Relaxed structures from a DFT study of Zr on Ga's site in GaAs (F-43m)

They can include metastable forms and reference structures, such as a clean host or a free molecule. Learned potentials proposed many of the starting structures, and made any amorphous part.

A periodic cell (As128Ga127Zr, charge +1), relaxed in HSE06:
256
Lattice="-11.3671 11.3671 11.3671 11.3671 -11.3671 11.3671 11.3671 11.3671 -11.3671" pbc="T T T"
Ga 11.343 8.479 -8.479
Ga 8.48 11.345 -8.481
As 7.101 7.102 -7.102
As 12.793 7.085 -7.085
As 9.943 9.944 -7.09
As 7.084 12.793 -7.085
Ga 5.68 5.681 -5.681
Ga 11.36 5.67 -5.67
Ga 8.517 8.517 -5.672
Ga 5.67 11.36 -5.671
As 7.106 4.263 -4.263
As 12.787 4.257 -4.257
As 4.263 7.106 -4.263
As 9.945 7.102 -4.258
As 7.102 9.945 -4.258
As 4.257 12.788 -4.257
Ga 17.039 2.85 -2.85
Ga 2.85 17.039 -2.85
Ga 5.692 2.841 -2.841
Ga 11.365 2.838 -2.838
Ga 2.841 5.693 -2.841
Ga 8.525 5.682 -2.838
Ga 14.204 5.685 -2.842
Ga 5.681 8.525 -2.838
Ga 11.365 8.524 -2.838
Ga 2.838 11.365 -2.839
Ga 8.524 11.365 -2.838
Ga 5.685 14.205 -2.842
As 1.498 1.499 -1.498
As 7.109 1.421 -1.421
As 12.786 1.42 -1.42
As 18.456 1.423 -1.424
As 4.282 4.283 -1.426
As 9.946 4.262 -1.42
As 15.625 4.265 -1.422
As 1.421 7.11 -1.421
As 7.11 7.11 -1.421
As 12.786 7.105 -1.42
As 4.262 9.947 -1.42
As 9.947 9.947 -1.42
As 1.419 12.787 -1.42
As 7.105 12.787 -1.42
As 4.265 15.625 -1.422
As 1.423 18.457 -1.423
Zr 0.001 0.001 0.001
Ga 5.696 0 0
Ga 11.366 0 0
Ga 17.036 0 0
Ga 8.529 2.843 0.002
Ga 14.205 2.843 -0.002
Ga 2.888 2.888 0.023
Ga 0 5.697 0
Ga 5.696 5.697 0.007
Ga 11.367 5.683 0
Ga 2.843 8.529 0.002
Ga 8.528 8.529 0.002
Ga -0.001 11.367 0
Ga 5.683 11.367 0
Ga 2.843 14.205 -0.002
Ga 0 17.037 0
As 7.109 -1.421 1.422
As 12.786 -1.42 1.42
As 18.457 -1.423 1.424
As 4.277 1.424 1.424
As 9.946 1.42 1.42
As 15.624 1.421 1.421
As 1.423 4.277 1.424
As 7.109 4.265 1.422
As 12.787 4.262 1.42
As -1.421 7.11 1.422
As 4.265 7.109 1.422
As 9.947 7.105 1.42
As 1.419 9.947 1.42
As 7.104 9.947 1.42
As -1.421 12.787 1.42
As 4.262 12.787 1.42
As 1.421 15.624 1.421
As -1.424 18.457 1.423
As 1.497 -1.498 1.498
As -1.498 1.499 1.497
Ga 17.039 -2.85 2.85
Ga 5.692 -2.841 2.841
Ga 11.365 -2.839 2.839
Ga 8.529 0.002 2.843
Ga 14.204 -0.002 2.843
Ga 11.368 2.838 2.838
Ga 17.042 2.841 2.841
Ga -2.841 5.692 2.841
Ga 8.529 5.686 2.843
Ga 14.209 5.681 2.838
Ga 0.002 8.529 2.843
Ga 5.685 8.529 2.842
Ga 11.368 8.524 2.838
Ga -2.839 11.365 2.839
Ga 2.838 11.369 2.838
Ga 8.524 11.369 2.838
Ga -0.003 14.205 2.843
Ga 5.681 14.209 2.838
Ga -2.851 17.039 2.85
Ga 2.84 17.042 2.841
Ga 2.886 0.022 2.887
Ga 0.022 2.887 2.888
Ga 5.695 2.85 2.851
Ga 2.85 5.695 2.85
As 7.106 -4.263 4.263
As 12.787 -4.257 4.257
As 4.282 -1.426 4.283
As 9.946 -1.42 4.262
As 15.625 -1.422 4.265
As 1.424 1.424 4.277
As 7.109 1.422 4.266
As 12.787 1.42 4.262
As -1.427 4.282 4.282
As 4.265 4.266 4.266
As 9.946 4.257 4.257
As 15.628 4.263 4.263
As -4.263 7.106 4.263
As 1.421 7.109 4.266
As 7.104 7.105 4.261
As 12.788 7.102 4.258
As -1.42 9.947 4.262
As 4.256 9.946 4.257
As 9.945 9.946 4.257
As -4.258 12.787 4.257
As 1.419 12.787 4.262
As 7.101 12.789 4.258
As -1.422 15.625 4.265
As 4.262 15.628 4.263
Ga 5.68 -5.68 5.681
Ga 11.36 -5.67 5.67
Ga 2.841 -2.841 5.692
Ga 8.525 -2.838 5.682
Ga 14.205 -2.842 5.685
Ga 0 0.001 5.697
Ga 5.696 0.006 5.697
Ga 11.367 0 5.684
Ga -2.841 2.841 5.692
Ga 8.529 2.842 5.686
Ga 14.209 2.838 5.681
Ga 2.85 2.85 5.695
Ga -5.681 5.68 5.681
Ga 0.006 5.697 5.697
Ga 5.686 5.687 5.687
Ga 11.373 5.67 5.67
Ga -2.839 8.525 5.682
Ga 2.842 8.529 5.686
Ga 8.526 8.527 5.675
Ga -5.671 11.361 5.671
Ga -0.001 11.367 5.684
Ga 5.67 11.373 5.671
Ga -2.843 14.205 5.685
Ga 2.837 14.209 5.681
As 7.101 -7.102 7.102
As 12.793 -7.084 7.085
As 4.262 -4.263 7.106
As 9.945 -4.258 7.102
As 1.421 -1.421 7.11
As 7.109 -1.421 7.11
As 12.787 -1.42 7.105
As -1.422 1.421 7.11
As 4.265 1.422 7.109
As 9.947 1.42 7.105
As -4.263 4.263 7.106
As 1.421 4.265 7.109
As 7.104 4.261 7.105
As 12.788 4.258 7.102
As -7.102 7.102 7.102
As -1.421 7.11 7.11
As 4.261 7.105 7.105
As 9.94 7.085 7.085
As -4.259 9.945 7.102
As 1.419 9.947 7.105
As 7.084 9.941 7.085
As -7.085 12.793 7.085
As -1.421 12.787 7.105
As 4.257 12.789 7.102
Ga 11.344 -8.48 8.479
Ga 8.517 -5.672 8.517
Ga 5.681 -2.838 8.525
Ga 11.365 -2.838 8.524
Ga 2.843 0.002 8.529
Ga 8.528 0.002 8.529
Ga 0.001 2.843 8.529
Ga 5.685 2.842 8.529
Ga 11.369 2.838 8.524
Ga -2.839 5.682 8.525
Ga 2.842 5.686 8.529
Ga 8.526 5.675 8.527
Ga -5.673 8.517 8.517
Ga 0.001 8.528 8.529
Ga 5.675 8.526 8.527
Ga 11.39 8.48 8.48
Ga -8.481 11.345 8.48
Ga -2.839 11.365 8.524
Ga 2.837 11.369 8.524
Ga 8.48 11.389 8.481
As 9.944 -7.09 9.944
As 7.102 -4.258 9.946
As 4.262 -1.42 9.947
As 9.947 -1.42 9.947
As 1.419 1.42 9.947
As 7.104 1.42 9.947
As -1.42 4.262 9.947
As 4.256 4.257 9.947
As 9.945 4.257 9.946
As -4.259 7.102 9.946
As 1.419 7.105 9.947
As 7.085 7.085 9.941
As -7.091 9.944 9.944
As -1.421 9.947 9.947
As 4.257 9.946 9.946
As 9.87 9.87 9.87
Ga 8.479 -8.48 11.344
Ga -8.48 8.48 11.344
Ga 5.67 -5.67 11.361
Ga 2.838 -2.839 11.365
Ga 8.524 -2.838 11.366
Ga -0.001 0 11.367
Ga 5.683 0 11.367
Ga -2.839 2.838 11.365
Ga 2.838 2.838 11.369
Ga 8.524 2.838 11.369
Ga -5.671 5.67 11.361
Ga -0.001 5.683 11.367
Ga 5.67 5.67 11.373
Ga -2.839 8.524 11.366
Ga 2.837 8.524 11.369
Ga 8.48 8.481 11.39
As 7.084 -7.085 12.794
As 4.257 -4.257 12.788
As 1.419 -1.42 12.787
As 7.104 -1.421 12.787
As -1.42 1.42 12.787
As 4.262 1.42 12.787
As -4.258 4.257 12.788
As 1.419 4.262 12.787
As 7.101 4.258 12.789
As -7.085 7.085 12.794
As -1.421 7.105 12.787
As 4.258 7.102 12.788
Ga 5.685 -2.842 14.205
Ga 2.842 -0.002 14.205
Ga -0.002 2.843 14.205
Ga 5.681 2.838 14.209
Ga -2.843 5.685 14.205
Ga 2.837 5.681 14.209
As 4.265 -1.422 15.625
As 1.421 1.421 15.625
As -1.422 4.265 15.625
As 4.262 4.263 15.628
Ga 2.849 -2.85 17.039
Ga -0.001 0 17.037
Ga -2.851 2.85 17.039
Ga 2.841 2.841 17.042
As 1.423 -1.423 18.457
As -1.424 1.424 18.457

A periodic cell (As128Ga127Zr, net moment 1 μB), relaxed in HSE06:
256
Lattice="-11.3671 11.3671 11.3671 11.3671 -11.3671 11.3671 11.3671 11.3671 -11.3671" pbc="T T T"
Ga 11.373 8.488 -8.476
Ga 8.488 11.373 -8.476
As 7.106 7.106 -7.103
As 12.793 7.076 -7.067
As 9.943 9.943 -7.091
As 7.076 12.793 -7.067
Ga 5.684 5.685 -5.685
Ga 11.365 5.665 -5.661
Ga 8.523 8.523 -5.675
Ga 5.665 11.365 -5.661
As 7.106 4.264 -4.264
As 4.264 7.107 -4.264
As 9.945 7.101 -4.256
As 7.101 9.945 -4.256
As 12.789 4.25 -4.249
As 4.25 12.79 -4.249
Ga 11.366 2.834 -2.834
Ga 8.525 5.682 -2.838
Ga 14.209 5.68 -2.837
Ga 5.681 8.525 -2.838
Ga 11.367 8.523 -2.839
Ga 2.834 11.366 -2.834
Ga 8.523 11.367 -2.839
Ga 5.68 14.21 -2.837
As 7.102 1.42 -1.422
As 12.79 1.417 -1.418
As 4.278 4.278 -1.426
As 9.945 4.259 -1.419
As 15.631 4.26 -1.42
As 7.108 7.109 -1.42
As 12.788 7.103 -1.419
As 4.259 9.945 -1.419
As 9.947 9.947 -1.42
As 1.417 12.79 -1.418
As 7.102 12.788 -1.419
As 4.26 15.632 -1.42
Zr 0 0 0
Ga 5.681 0 0
Ga 11.367 0 0
Ga 17.052 0 0
Ga 8.523 2.84 0
Ga 14.211 2.84 0.001
Ga 2.866 2.867 0.002
Ga 0 5.682 0
Ga 5.691 5.692 0.001
Ga 11.367 5.681 0
Ga 2.839 8.523 0
Ga 8.527 8.528 0.001
Ga 0 11.367 0
Ga 5.681 11.367 0
Ga 2.839 14.211 0.001
Ga 0 17.052 0
As 7.102 -1.42 1.422
As 12.79 -1.417 1.418
As 18.473 -1.417 1.425
As 4.26 1.417 1.425
As 9.944 1.417 1.418
As 15.632 1.42 1.422
As 1.417 4.26 1.425
As 7.102 4.26 1.42
As 12.789 4.259 1.419
As -1.42 7.102 1.422
As 4.26 7.103 1.42
As 9.946 7.103 1.419
As 1.417 9.944 1.418
As 7.102 9.946 1.419
As -1.417 12.79 1.418
As 4.259 12.789 1.419
As 1.42 15.632 1.422
As -1.417 18.474 1.425
As 1.501 -1.501 1.524
As -1.502 1.501 1.524
Ga 5.686 -2.841 2.847
Ga 11.366 -2.834 2.835
Ga 17.052 -2.84 2.843
Ga 8.523 0 2.843
Ga 14.21 0 2.843
Ga 5.682 2.84 2.843
Ga 11.368 2.834 2.834
Ga 17.047 2.841 2.847
Ga -2.841 5.686 2.847
Ga 2.84 5.682 2.843
Ga 8.524 5.68 2.837
Ga 14.209 5.682 2.839
Ga 0 8.524 2.843
Ga 5.68 8.524 2.837
Ga 11.367 8.523 2.839
Ga -2.834 11.366 2.834
Ga 2.834 11.368 2.834
Ga 8.523 11.367 2.839
Ga 0 14.21 2.843
Ga 5.681 14.209 2.839
Ga 2.841 17.048 2.847
Ga -2.84 17.052 2.843
Ga 2.879 -0.006 2.891
Ga -0.007 2.879 2.891
As 12.789 -4.251 4.25
As 9.944 4.25 4.25
As 4.25 9.944 4.25
As -4.251 12.79 4.25
As 7.106 -4.264 4.265
As 4.291 -1.426 4.3
As 9.946 -1.42 4.262
As 15.63 -1.42 4.265
As 1.424 1.424 4.276
As 7.104 1.42 4.265
As 12.788 1.42 4.262
As -1.426 4.291 4.3
As 4.261 4.261 4.264
As 15.627 4.264 4.265
As -4.264 7.107 4.265
As 1.42 7.104 4.265
As 7.1 7.1 4.254
As 12.789 7.101 4.256
As -1.42 9.946 4.262
As 9.945 9.946 4.257
As 1.42 12.788 4.262
As 7.101 12.789 4.256
As -1.421 15.63 4.265
As 4.264 15.628 4.264
Ga 5.684 -5.685 5.685
Ga 2.845 -2.846 5.698
Ga 8.526 -2.841 5.685
Ga 14.208 -2.84 5.683
Ga 0 0 5.691
Ga 5.702 0.002 5.706
Ga 11.367 0 5.684
Ga -2.846 2.845 5.698
Ga 2.844 2.844 5.692
Ga 8.526 2.84 5.683
Ga 14.207 2.841 5.685
Ga -5.685 5.685 5.685
Ga 0.002 5.702 5.706
Ga 5.682 5.682 5.682
Ga 11.369 5.665 5.661
Ga -2.841 8.527 5.685
Ga 2.84 8.526 5.683
Ga 8.521 8.522 5.669
Ga 0 11.367 5.684
Ga 5.665 11.369 5.661
Ga -2.841 14.208 5.683
Ga 2.841 14.207 5.685
As 7.106 -7.106 7.104
As 4.267 -4.267 7.113
As 9.946 -4.263 7.102
As 1.421 -1.421 7.111
As 7.116 -1.423 7.118
As 12.787 -1.421 7.105
As -1.422 1.421 7.111
As 4.266 1.422 7.111
As 9.947 1.421 7.105
As -4.267 4.267 7.113
As 1.422 4.266 7.111
As 7.103 4.26 7.103
As 12.787 4.263 7.102
As -1.423 7.117 7.118
As 4.26 7.103 7.103
As 9.941 7.076 7.067
As -4.263 9.947 7.102
As 1.421 9.947 7.105
As 7.075 9.941 7.067
As -1.421 12.787 7.105
As 4.263 12.787 7.102
Ga 8.527 -5.685 8.525
Ga 14.208 -5.681 8.521
Ga 5.687 -2.843 8.53
Ga 11.367 -2.843 8.524
Ga 2.843 0 8.529
Ga 8.533 0.001 8.533
Ga 0 2.844 8.529
Ga 5.685 2.842 8.529
Ga 11.367 2.843 8.524
Ga -2.843 5.687 8.53
Ga 2.842 5.685 8.529
Ga 8.526 5.681 8.52
Ga 14.207 5.685 8.525
Ga -5.685 8.527 8.525
Ga 0 8.533 8.533
Ga 5.68 8.526 8.52
Ga 11.361 8.488 8.476
Ga -2.844 11.367 8.524
Ga 2.843 11.367 8.524
Ga 8.487 11.361 8.476
Ga -5.681 14.208 8.52
Ga 5.685 14.207 8.525
As 9.865 9.865 9.843
As 9.95 -7.107 9.942
As 7.107 -4.265 9.948
As 12.787 -4.265 9.945
As 4.264 -1.421 9.948
As 9.95 -1.423 9.949
As 1.42 1.42 9.947
As 7.107 1.422 9.948
As -1.421 4.264 9.948
As 4.258 4.258 9.947
As 9.947 4.265 9.945
As -4.265 7.107 9.948
As 1.421 7.108 9.948
As 7.089 7.089 9.941
As 12.784 7.107 9.942
As 4.264 9.947 9.945
As -7.107 9.95 9.942
As -1.423 9.95 9.949
As 7.106 12.784 9.943
Ga 8.5 -8.5 11.365
Ga 5.675 -5.675 11.367
Ga 2.839 -2.839 11.367
Ga 8.527 -2.844 11.368
Ga 0 0 11.367
Ga 5.686 0 11.367
Ga -2.84 2.839 11.367
Ga 2.839 2.839 11.368
Ga 8.527 2.844 11.367
Ga -5.676 5.675 11.367
Ga 0 5.686 11.367
Ga 5.675 5.675 11.368
Ga -8.501 8.5 11.365
Ga -2.844 8.527 11.368
Ga 2.844 8.527 11.367
Ga 8.5 8.5 11.37
As 7.089 -7.089 12.793
As 4.258 -4.258 12.787
As 1.42 -1.42 12.787
As 7.107 -1.422 12.786
As -1.42 1.42 12.787
As 4.264 1.421 12.786
As -4.259 4.258 12.787
As 1.421 4.264 12.786
As 7.107 4.264 12.787
As -7.09 7.089 12.793
As -1.422 7.108 12.786
As 4.264 7.107 12.787
Ga 5.685 -2.842 14.206
Ga 2.843 0 14.206
Ga 0 2.844 14.206
Ga 5.687 2.843 14.204
Ga -2.842 5.685 14.206
Ga 2.842 5.687 14.204
As 4.266 -1.422 15.623
As 1.421 1.421 15.624
As -1.422 4.266 15.623
As 4.267 4.267 15.622
Ga 2.844 -2.844 17.043
Ga 0 0 17.043
Ga 5.702 -0.002 17.028
Ga -2.844 2.844 17.043
Ga 2.845 2.845 17.036
Ga -0.002 5.702 17.028
As 4.291 1.426 18.434
As 1.426 4.291 18.434
As 4.261 -4.261 18.471
As 1.424 -1.424 18.458
As -1.424 1.424 18.458
Ga 2.879 0.006 19.843
Ga 0.006 2.879 19.843
As 1.501 1.501 21.21

A periodic cell (As128Ga127Zr, charge +1), relaxed in DD-r2SCAN (8.6% exact exchange):
256
Lattice="-11.3151 11.3151 11.3151 11.3151 -11.3151 11.3151 11.3151 11.3151 -11.3151" pbc="T T T"
Ga 11.294 8.44 -8.439
Ga 8.439 11.294 -8.44
As 7.069 7.07 -7.069
As 12.735 7.051 -7.05
As 9.898 9.898 -7.058
As 7.05 12.736 -7.05
Ga 5.655 5.655 -5.655
Ga 11.309 5.644 -5.643
Ga 8.478 8.479 -5.646
Ga 5.643 11.309 -5.643
As 7.074 4.244 -4.244
As 12.729 4.237 -4.237
As 4.243 7.074 -4.244
As 9.9 7.07 -4.239
As 7.069 9.9 -4.239
As 4.237 12.73 -4.237
Ga 5.666 2.829 -2.828
Ga 11.313 2.825 -2.825
Ga 16.961 2.837 -2.836
Ga 2.828 5.667 -2.828
Ga 8.486 5.656 -2.825
Ga 14.14 5.659 -2.828
Ga 5.655 8.487 -2.825
Ga 11.313 8.485 -2.825
Ga 2.825 11.314 -2.825
Ga 8.485 11.314 -2.825
Ga 5.659 14.14 -2.828
Ga 2.836 16.962 -2.836
As 1.495 1.495 -1.495
As 7.076 1.415 -1.415
As 12.728 1.413 -1.413
As 18.373 1.417 -1.417
As 9.901 4.243 -1.413
As 15.553 4.246 -1.414
As 4.264 4.264 -1.42
As 1.415 7.077 -1.415
As 7.078 7.078 -1.414
As 12.728 7.073 -1.413
As 4.242 9.902 -1.413
As 9.901 9.902 -1.413
As 1.413 12.729 -1.413
As 7.072 12.729 -1.413
As 4.245 15.554 -1.415
As 1.417 18.373 -1.417
Zr 0 0 0
Ga 5.67 0 0
Ga 11.315 0 0
Ga 16.959 0 0
Ga 8.489 2.83 0.002
Ga 14.14 2.83 -0.001
Ga 2.875 2.875 0.021
Ga 0 5.671 0
Ga 5.671 5.672 0.006
Ga 11.315 5.658 0
Ga 2.83 8.49 0.002
Ga 8.489 8.49 0.002
Ga 0 11.315 0
Ga 5.657 11.315 0
Ga 2.83 14.14 -0.001
Ga 0 16.959 0
As 7.076 -1.415 1.415
As 12.728 -1.413 1.413
As 18.373 -1.417 1.417
As 4.257 1.417 1.417
As 9.901 1.413 1.413
As 15.553 1.415 1.415
As 7.076 4.246 1.415
As 12.728 4.243 1.414
As 1.416 4.257 1.417
As -1.415 7.077 1.415
As 4.245 7.076 1.415
As 9.901 7.073 1.414
As 1.413 9.901 1.413
As 7.072 9.902 1.414
As -1.414 12.729 1.413
As 4.242 12.729 1.414
As 1.414 15.553 1.415
As -1.417 18.373 1.417
As 1.495 -1.495 1.496
As -1.496 1.496 1.495
Ga 5.666 -2.828 2.829
Ga 11.313 -2.825 2.825
Ga 16.961 -2.836 2.837
Ga 8.489 0.002 2.83
Ga 14.14 -0.001 2.83
Ga 5.668 2.837 2.837
Ga 11.316 2.825 2.825
Ga 16.963 2.829 2.829
Ga -2.829 5.667 2.829
Ga 2.836 5.669 2.837
Ga 8.49 5.659 2.829
Ga 14.143 5.656 2.825
Ga 0.001 8.49 2.83
Ga 5.659 8.49 2.829
Ga 11.316 8.485 2.826
Ga -2.826 11.314 2.825
Ga 2.825 11.317 2.826
Ga 8.485 11.317 2.826
Ga -0.002 14.14 2.83
Ga 5.655 14.144 2.825
Ga -2.837 16.962 2.837
Ga 2.828 16.963 2.829
Ga 2.875 0.021 2.875
Ga 0.02 2.875 2.876
As 7.074 -4.244 4.244
As 12.729 -4.237 4.237
As 9.901 -1.413 4.243
As 15.553 -1.415 4.246
As 7.076 1.415 4.246
As 12.728 1.414 4.243
As 4.245 4.246 4.246
As 9.9 4.237 4.237
As 15.555 4.244 4.244
As -4.244 7.074 4.244
As 1.414 7.076 4.246
As 7.071 7.071 4.241
As 12.729 7.07 4.239
As -1.414 9.902 4.243
As 4.237 9.901 4.237
As 9.9 9.9 4.238
As -4.237 12.73 4.237
As 1.413 12.729 4.243
As 7.069 12.73 4.239
As -1.415 15.554 4.246
As 4.244 15.556 4.244
As 4.264 -1.42 4.264
As 1.416 1.417 4.257
As -1.421 4.264 4.265
Ga 11.309 -5.643 5.644
Ga 11.321 5.644 5.644
Ga 8.486 8.487 5.649
Ga -5.644 11.309 5.644
Ga 5.643 11.321 5.644
Ga 5.655 -5.655 5.655
Ga 2.828 -2.828 5.667
Ga 8.486 -2.825 5.656
Ga 14.14 -2.829 5.66
Ga 0 0 5.671
Ga 5.671 0.006 5.672
Ga 11.315 0 5.658
Ga -2.829 2.829 5.667
Ga 2.836 2.837 5.669
Ga 8.49 2.829 5.659
Ga 14.143 2.825 5.656
Ga -5.656 5.655 5.655
Ga 0.006 5.672 5.672
Ga 5.66 5.66 5.66
Ga -2.825 8.487 5.656
Ga 2.828 8.49 5.66
Ga 0 11.315 5.658
Ga -2.829 14.14 5.66
Ga 2.825 14.144 5.656
As 7.069 -7.069 7.07
As 12.735 -7.051 7.051
As 4.244 -4.244 7.075
As 9.9 -4.239 7.07
As 1.415 -1.415 7.077
As 7.078 -1.414 7.078
As 12.728 -1.413 7.073
As -1.415 1.415 7.077
As 4.245 1.415 7.076
As 9.901 1.414 7.073
As -4.244 4.244 7.075
As 1.414 4.246 7.076
As 7.071 4.241 7.071
As 12.729 4.239 7.07
As -7.07 7.07 7.07
As -1.415 7.078 7.078
As 4.24 7.071 7.071
As 9.894 7.051 7.051
As -4.239 9.9 7.07
As 1.413 9.902 7.073
As 7.05 9.895 7.051
As -7.051 12.736 7.051
As -1.414 12.729 7.073
As 4.238 12.73 7.07
Ga 11.294 -8.44 8.44
Ga 11.336 8.44 8.44
Ga -8.44 11.294 8.44
Ga 8.439 11.336 8.44
Ga 8.478 -5.646 8.479
Ga 5.655 -2.825 8.487
Ga 11.313 -2.825 8.485
Ga 2.83 0.002 8.49
Ga 8.489 0.002 8.49
Ga 0.001 2.83 8.49
Ga 5.659 2.829 8.49
Ga 11.316 2.825 8.485
Ga 8.486 5.648 8.487
Ga -2.825 5.656 8.487
Ga 2.828 5.659 8.49
Ga -5.647 8.479 8.479
Ga 0.001 8.49 8.49
Ga 5.648 8.487 8.487
Ga -2.826 11.314 8.485
Ga 2.825 11.317 8.485
As 9.819 9.82 9.82
As 9.898 -7.058 9.898
As 7.069 -4.239 9.901
As 4.242 -1.413 9.902
As 9.901 -1.414 9.902
As 1.413 1.413 9.902
As 7.072 1.414 9.902
As -1.414 4.243 9.902
As 4.237 4.237 9.901
As 9.9 4.238 9.9
As -4.239 7.07 9.901
As 1.413 7.073 9.902
As 7.05 7.051 9.895
As -7.058 9.898 9.898
As -1.414 9.902 9.902
As 4.238 9.9 9.9
Ga 8.439 -8.44 11.294
Ga 5.643 -5.643 11.309
Ga 2.825 -2.825 11.314
Ga 8.485 -2.825 11.314
Ga 0 0 11.315
Ga 5.657 0 11.315
Ga -2.826 2.825 11.314
Ga 2.825 2.825 11.317
Ga 8.485 2.825 11.317
Ga -5.644 5.644 11.309
Ga 5.643 5.644 11.321
Ga 0 5.658 11.315
Ga -8.44 8.44 11.294
Ga 8.439 8.44 11.336
Ga -2.826 8.485 11.314
Ga 2.825 8.485 11.317
As 7.05 -7.051 12.736
As 4.237 -4.237 12.73
As 1.413 -1.413 12.729
As 7.072 -1.413 12.729
As -1.414 1.413 12.729
As 4.242 1.414 12.729
As -4.237 4.237 12.73
As 1.413 4.243 12.729
As 7.069 4.239 12.73
As -7.051 7.051 12.736
As -1.414 7.073 12.729
As 4.238 7.07 12.73
Ga 5.659 -2.828 14.14
Ga 2.83 -0.002 14.141
Ga -0.002 2.83 14.141
Ga 5.655 2.825 14.144
Ga -2.829 5.659 14.14
Ga 2.825 5.656 14.144
As 4.245 -1.415 15.554
As 1.415 1.415 15.553
As -1.415 4.246 15.554
As 4.244 4.244 15.556
Ga 2.836 -2.836 16.962
Ga 0 0 16.959
Ga -2.837 2.837 16.962
Ga 2.828 2.829 16.964
As 1.416 -1.417 18.373
As -1.417 1.417 18.373
